| compound | space group | theory | Fermi-level density of states [per eV per atom] |
|---|---|---|---|
| NiZn₂Ga | P6₃/mmc, No. 194 | r2SCAN meta-GGA | 0.24 |
| La₆AsP₅ | C2/m, No. 12 | r²SCAN+rVV10 | 0.015 |
| Ni2PtSi | Fmmm | r2SCAN meta-GGA | 0.30 |
| NbRhPt₄ | Cmmm, No. 65 | r2SCAN meta-GGA | 0.84 |
| Ca₂Au₂Sn₃ | C2/m, No. 12 | r2SCAN meta-GGA | 0.47 |
| Pt₂ZnGa | P4/mmm, No. 123 | r2SCAN meta-GGA | 0.21 |
| W₂N₃ | Cm, No. 8 | r2SCAN meta-GGA | 0.024 |
| Mn₂Pt₅Sn | Pbam, No. 55 | r2SCAN meta-GGA | 0.16 |
| YFe₄Ge₆ | I4̄2m, No. 121 | r2SCAN meta-GGA | 0.093 |
| MnRuAs₆ | C2/m, No. 12 | r2SCAN meta-GGA | 0.071 |
| Cr23C6-type Fe₂₃B₆ | - | r2SCAN meta-GGA | 0.51 |
| MnCu₃ | Pm3̄m, No. 221 | r2SCAN meta-GGA | 0.45 |